Simulation summary

atomic H adsorbed on Al/Co-terminated CoAl(110) precovered with 3.3 CH2CHCH2 per nm², 0.91 nm² cell by rev-vdW-DF2 (remark: this method missed its lab check on clean surfaces) => formation energy referenced to gas-phase H₂ -0.82 eV, ΔE_ads relative to the clean surface (positive = weaker adsorption) -0.08 eV
N on O's site in amorphous Ga-Zn oxide (Ga:Zn = 2:1), mean over sites, Fermi level at the conduction band minimum, against ½N2 and ½O2 by DD-PBE0 (remark: a learned potential made the glass; not checked against measurements, and a related check on crystals missed; a single hole may be bound too weakly) => defect formation energy, q = 0 4.62 eV
CHCCH(ads) on RuAl(110) with Al/Ru termination by optB88-vdW//rev-vdW-DF2 (remark: the same calculation in rev-vdW-DF2 missed its lab check) => ΔE_f [CH₄(g)/H₂(g) reference] 3.70 eV
Ti(CH₃CH(CH₃)OH)(NH₂) adsorbed on the N/Ti-terminated TiN(100) surface by rev-vdW-DF2 (remark: this method missed its lab check; some starts fell apart, so it may be short-lived) => ΔE_form, energy zero set by solid Ti and CH₄, H₂O, NH₃ and H₂ gases 1.43 eV
an O vacancy holding one H in amorphous In-Sn oxide (In:Sn = 5:1), mean over sites, Fermi level at the conduction band minimum, against ½O2 and ½H2 by DD-PBE0 (remark: a learned potential made the glass; not checked against measurements; some of its traps are shallow in r2SCAN, and may ionise in a larger cell; at some sites another trap is over 1 eV lower) => defect formation energy, q = -1 4.80 eV
Zn substituting for Al near the a-Al₂O₃/a-In₃GaZn₂O₈ interface, 2.3 Å into the amorphous Al2O3 from interface 2, at a site bonded to 4 O, Fermi level at the VBM of amorphous In3GaZn2O8, against hcp Zn and fcc Al by HISS (remark: one site in one model; a hybrid's energy for a metal is a doubtful reference; not checked against measurements) => formation energy (q = 0) 6.25 eV, formation energy (q = -1) 7.40 eV
SiH2Cl adsorbed on Si-terminated tetragonal MoSi2(112) precovered with 6.5 Br per nm², 1.24 nm² cell by optB88-vdW//rev-vdW-DF2 (remark: the same calculation in rev-vdW-DF2 missed its lab check on clean surfaces; the surface itself rearranges; the layer rearranges into a higher form than its reference, and a lower one may exist; the layer has a lower arrangement that the search missed) => E_f [SiH₄(g)/HCl(g)/H₂(g) reference] -0.93 eV
MoHCp2 adsorbed on Si-terminated Mo5Si3(110) by RPBE//rev-vdW-DF2 (remark: the same calculation in rev-vdW-DF2 missed its lab check) => formation energy (reference species: Mo(s), CH₄(g), H₂(g)) 12.86 eV
interstitial O near the interface of SiO2 on the polar faces of GaN, 5.1 Å into the GaN from interface 2, the N face, (000-1), of GaN against SiO2, bonded to 4 Ga at charge +2, bonded to 3 Ga at charge -2, Fermi level at the VBM of GaN, against O2 molecules by HSE06 (remark: one site in one model; not checked against measurements) => formation energy (q = 0) 1.72 eV, formation energy (q = -1) 5.22 eV, formation energy (q = -2) 7.43 eV
CH3C(O)2CHC(CH3)O adsorbed on Rh(100) by RPBE//rev-vdW-DF2 (remark: the same calculation in rev-vdW-DF2 missed its lab check) => E_f [CH₄(g)/H₂O(g)/H₂(g) reference] 7.52 eV
interstitial O at the interfaces of SiO₂ on both polar surfaces of Al₀.₂₅Ga₀.₇₅N, 0.4 Å into the amorphous SiO2 from interface 2, the N face, (000-1), of Al0.25Ga0.75N against SiO2, bonded to 1 N + 1 Si at charge +1, bonded to 1 Al + 1 Ga + 1 Si at charge -2, Fermi level at the VBM of Al0.25Ga0.75N, against O2 molecules by HISS (remark: one site in one model; includes a wider rearrangement of the stack; not checked against measurements) => formation energy (q = +1) -1.30 eV
N(CH₃)₂ adsorbed on Ru/Si-terminated CsCl-type RuSi(110) precovered with 14.4 Si per nm², 0.97 nm² of surface per periodic cell by RPBE//rev-vdW-DF2 (remark: the same calculation in rev-vdW-DF2 missed its lab check on clean surfaces; the surface itself rearranges) => E_f [CH₄(g)/NH₃(g)/H₂(g) reference] 1.83 eV, ΔE_ads relative to the clean surface (positive = weaker adsorption) -0.85 eV